First-principles data

monoclinic ZrO2 (#14), scandium-on-zirconium substitution paired with a carbon-on-oxygen substitution (ScZr–CO), charge +1, spin 1, on the O site with 3 Zr at a mean 2.09 Å, about C1 symmetry, nucleus: Zr with 6 O at 2.04 to 2.33 Å and 1 C at 2.46 Å, 2.46 Å from the atom with the most spin | r²SCAN on HSE06 geometries | Voronoi atomic spin population ρ 0.089 electrons
hexagonal La2O3 (#164), yttrium-on-lanthanum substitution paired with an yttrium-on-lanthanum substitution (YLa–YLa), charge +1, spin 1/2, about Cs symmetry, nucleus: La with 7 O at 2.31 to 3.07 Å, 3.07 Å from the atom with the most spin, mean of 2 alike | r²SCAN on HSE06 geometries | Voronoi atomic spin population ρ 0.001 electrons
monoclinic HfO2, oxygen-site vacancy paired with a niobium-on-hafnium substitution (VO–NbHf), charge 0, spin 1/2, on the O site with 4 Hf at a mean 2.20 Å, about C1 symmetry, nucleus: Hf with 6 O at 2.02 to 2.26 Å, 3.33 Å from the atom with the most spin | r²SCAN on HSE06 geometries | Voronoi atomic spin population ρ 0.001 electrons
rutile TiO2 (#136), molybdenum-on-titanium substitution (MoTi), charge -1, spin 3/2, about D2h symmetry, nucleus: Mo with 6 O at 2.05 to 2.06 Å, part of the defect and with the most spin | PBEsol on HSE06 geometries | Voronoi atomic spin population ρ 1.777 electrons
GaP, titanium-on-gallium substitution (TiGa), charge 0, spin 1/2, about D2 symmetry, nucleus: Ga with 4 P at 2.35 to 2.36 Å, 3.89 Å from the atom with the most spin, mean of 4 alike | HSE06 | Voronoi atomic spin population ρ 0.009 electrons | PAW-sphere s spin population of the atom 0.004 electrons | spin-up minus spin-down p occupation in the atom's PAW sphere 0.006 electrons
4H-SiC, scandium-on-silicon substitution paired with a chlorine-on-carbon substitution (ScSi–ClC), 4H polytype, charge -1, spin 1/2, on the hexagonal site of C and the quasi-cubic site of Si, about C1 symmetry, nucleus: C with 4 Si at 1.86 to 1.90 Å, 4.37 Å from the atom with the most spin | r²SCAN on HSE06 geometries | Voronoi atomic spin population ρ 0.013 electrons
Si, chlorine on a lattice site (ClSi), charge 0, spin 1/2, about C1 symmetry, nucleus: Si with 4 Si at 2.35 to 2.36 Å, 3.65 Å from the atom with the most spin | HSE06 (remark: may be spin-contaminated) | Voronoi atomic spin population ρ 0.028 electrons | PAW-sphere s spin population of the atom 0.004 electrons | spin-up minus spin-down p occupation in the atom's PAW sphere 0.006 electrons | d contribution to the site's PAW-sphere spin magnetisation 0.002 electrons
zinc-blende SiGe (#216), hydrogen at an interstitial site paired with a gallium-on-silicon substitution (H_i–Ga_Si), an ordered alloy, charge -1, spin 1/2, about Cs symmetry, nucleus: Si with 1 H at 1.58 Å and 3 Ge at 2.37 Å, with the most spin | HSE06 (remark: this charge is never the stable one; probably depends on the cell's size) | Voronoi atomic spin population ρ 0.135 electrons | PAW-sphere s spin population of the atom 0.009 electrons | spin-up minus spin-down p occupation in the atom's PAW sphere 0.055 electrons
HfSiO4 (#141), titanium-on-hafnium substitution (TiHf), charge -1, spin 1/2, about D2d symmetry, nucleus: Si with 4 O at 1.61 to 1.63 Å, 2.97 Å from the atom with the most spin, mean of 2 alike | HSE06 | Voronoi atomic spin population ρ 0.000 electrons
C (#227), magnesium on a lattice site paired with beryllium on a lattice site (MgC–BeC), charge -1, spin 1/2, about Cs symmetry, nucleus: C with 4 C at 1.53 to 1.55 Å, 2.37 Å from the atom with the most spin | r²SCAN on HSE06 geometries | Voronoi atomic spin population ρ 0.032 electrons
rutile SnO2 (#136), mercury-on-tin substitution (HgSn), charge -1, spin 1/2, about C2h symmetry, nucleus: Sn with 6 O at 2.03 to 2.08 Å, 3.72 Å from the atom with the most spin, mean of 2 alike | HSE06 | Voronoi atomic spin population ρ 0.000 electrons | PAW-sphere s spin population of the atom -0.001 electrons | d contribution to the site's PAW-sphere spin magnetisation 0.002 electrons | f-electron spin density integrated over the atomic PAW sphere 0.001 electrons
GaAs, tin-on-gallium substitution paired with an oxygen-on-arsenic substitution (SnGa–OAs), charge +1, spin 1/2, about C3v symmetry, nucleus: Ga with 4 As at 2.44 to 2.47 Å, 4.15 Å from the atom with the most spin, mean of 3 alike | r²SCAN on HSE06 geometries (remark: this charge is never the stable one) | Voronoi atomic spin population ρ 0.021 electrons
wurtzite GaN (P63mc), interstitial Ir, charge 0, spin 1/2, about Cs symmetry, nucleus: Ga with 4 N at 1.91 to 2.06 Å and 1 Ir at 2.43 Å, 2.43 Å from the atom with the most spin, mean of 2 alike | r²SCAN on HSE06 geometries | Voronoi atomic spin population ρ 0.010 electrons
ZrHfO4 (#7), tungsten-on-hafnium substitution paired with a magnesium-on-hafnium substitution (WHf–MgHf), polar orthorhombic phase, Hf and Zr in alternate (001) planes, charge -1, spin 1/2, about C1 symmetry, nucleus: Zr with 7 O at 2.02 to 2.26 Å, 3.44 Å from the atom with the most spin | DD-PBE0 on HSE06 geometries | Voronoi atomic spin population ρ 0.004 electrons
AlN, native nitrogen interstitial paired with an yttrium-on-aluminum substitution (N_i–Y_Al), charge +2, spin 1/2, about C1 symmetry, nucleus: Y with 6 N at 2.11 to 3.10 Å, part of the defect, 2.35 Å from the atom with the most spin | PBEsol on HSE06 geometries | Voronoi atomic spin population ρ 0.015 electrons
α-quartz GeO2 (#152), yttrium-on-germanium substitution paired with a silicon-on-germanium substitution (YGe–SiGe), charge 0, spin 1/2, about C1 symmetry, nucleus: Y with 6 O at 2.04 to 3.06 Å, part of the defect, 2.48 Å from the atom with the most spin | DD-PBE0 on HSE06 geometries (remark: a lower, rearranged state exists) | Voronoi atomic spin population ρ -0.006 electrons